TiVC (I-42d), (110) surface, 7.3 Å film by v2-sregTM => magnetic moment 0.2 μB per atom
intermetallic Sc5MnCu4 (P4/mmm), (1 1 0) surface, 9.0 Å film by r²SCAN (remark: doubtful) => magnetic moment 0.3 μB per atom
InFe3Ir4O14 (R-3m) by r²SCAN (remark: not the ground state; doubtful) => magnetic moment 0.5 μB per atom
Br2 Cl4 Cs2 Ir1 (I4/mmm), (1 0 0) surface, 7.4 Å film by GGA-PBEsol => magnetic moment 0.1 μB per atom
Sc2HfCu, (110) film, about 9 Å thick (on the ordered crystal's own axes), with Mn for the outermost Cu by GGA-PBEsol => magnetic moment 0.4 μB per atom
potassium rhodium fluoride KRhF6 (R-3), (11-20) surface, 7.5 Å film by r²SCAN => magnetic moment 0.2 μB per atom
intermetallic CoNiCu3Al5 (P4mm) by r²SCAN => magnetic moment 0.1 μB per atom
intermetallic MnNi5 (P-62m), (10-10) surface, 11.1 Å film by r²SCAN => magnetic moment 1.2 μB per atom